First-principles data

Task: estimate the rev-vdW-DF2 result for an adatom of Pd on free-standing monolayer 2H-MoS2 (remark: not checked against measurements).
Answer: binding energy of the free neutral atom to the sheet (positive if bound) 2.34 eV

Task: estimate the r2SCAN+rVV10 result for the oxygen adatom defect on an unsupported 2H-WS2 monolayer with 2% in-plane biaxial tensile strain (remark: not checked against measurements).
Answer: binding energy of the free neutral atom to the sheet (positive if bound) 3.30 eV